ScCoB₄ (space group Pbam) by PBEsol => superconducting critical temperature T_c at μ* = 0.10 0.87 K, superconducting critical temperature T_c at μ* = 0.16 0.00 K
CuIn₂ (space group Fm-3m) by r2SCAN => superconducting critical temperature T_c at μ* = 0.10 0.11 K, superconducting critical temperature T_c at μ* = 0.16 0.00 K